Simulation summary

According to MACE-MPA-0 (machine-learned potential), Al3B2P3As2 [No. 160] (biaxially strained by +1.5% in the (0001) plane) has a lowest optical phonon at the zone centre (negative if imaginary) of 65.78 cm⁻¹.
According to DFT-LDA, TiF [R-3m] (-2% biaxial strain in the (0001) plane) has a density of states within about 0.2 eV of the Fermi level of 0.336 states/eV per atom and a mean Fermi velocity of 1.961 10⁵ m/s.
According to HSE, Sn2CSi [No. 187] has a lowest optical phonon at the zone centre (negative if imaginary) of 44.68 cm⁻¹.
According to SevenNet-l3i5 (machine-learned potential), Li8Al [I4/mmm] (remark: doubtful: it relaxed to a cell whose proportions differ from the given one's by over 8%; without LO-TO splitting) has a highest zone-center phonon frequency of 334 cm⁻¹.